Calculated properties

formula & system & functional & remark & energy of the unreacted molecule adjacent to the bond vs. the isolated molecule and guest-free glass [eV] \\
\hline
amorphous SiCN:H dielectric whose H atomic fraction is 39% (represented by Si36N22C28H54) & reaction Si-CH3 + HBr → Si-Br + CH4 of one molecule with one Si-CH3 bond, for one 1.87 Å Si–C bond selected for low transition-state energy, attacked Si coordinated by 1 N and 3 C, leaving C by 3 H and 1 Si, at 111°, 111° and 112° to the breaking bond & PBE0-D3(BJ) on r2SCAN+rVV10 geometries & not checked against measurements; the glass is a bond-switching model & -0.30 \\